DFT results

Calculations on YFeCd₅ [#123] (biaxially strained by +1.6% in the (110) plane) with MGGAC (remark: not the ground state) yield a net magnetic moment μ of 0.00 μ_B/atom. With optB86b-vdW, we obtain for Pb2VO4 [I4/mmm] a net magnetic moment μ of 0.14 μ_B/atom. Calculations on Ba₂Cd₄Si₃GeO₁₄ [#6] (using the Ba₂Zn₄Si₃GeO₁₄ cell parameters) with LDA yield a theoretical lowest direct bandgap of 2.418 eV. Calculations on MnPtNi₂N [#123] (uud state) with HSE yield a theoretical E_gap of 0.00 eV. Calculations on C₁₀H₈N₂S [#2] (pressurized to 3 GPa) with r2SCAN+D3(BJ)-ATM yield a hole effective mass (harmonic mean over directions) of 2.639 m0. With GGA-PBEsol, we obtain for YGeTaO₆ [#149] (biaxially strained by -1% in the (0001) plane) an optical absorption threshold at 10 per micron of 4.237 eV, a reflectance at 589 nm of 14.78 %, a n(589 nm) of 2.249, an imaginary part of the refractive index at 589 nm of 0.000, a n(193 nm) of 2.168 and an imaginary part of the refractive index at 193 nm of 0.695. Calculations on CoAu₂Ni₃Si₆ [#99] with HSE yield a theoretical E_gap of 0.00 eV. Calculations on Rh₃Co₄Pt [#25] with GGA-PBEsol yield a formation energy per atom of 0.04 eV/atom. Calculations on Ca₂LaInS₄ [#74] (Imma atomic arrangement with 62% mixed pairs) with HSE yield a theoretical E_gap of 0.47 eV. Calculations on MgHg₄Zn₃Se₈ [#156] with PET-MAD-S 1.6 (machine-learned potential) yield a formation energy per atom of -0.61 eV/atom. Calculations on Rh₂Cu₄Al₉ [#164] with SevenNet-0 (machine-learned potential) yield a bulk modulus B_0 of 116 GPa. With r2SCAN+rVV10, we obtain for Sc₃RhGaAl₂SnGe [#44] a theoretical E_gap of 0.00 eV.